DFT results

At the r²SCAN level, SrGaO(BO3) in Pccn shows a B0 of 73 GPa.
According to r²SCAN, Pa2C2S in C2/c, #15 has a B0 of 118 GPa.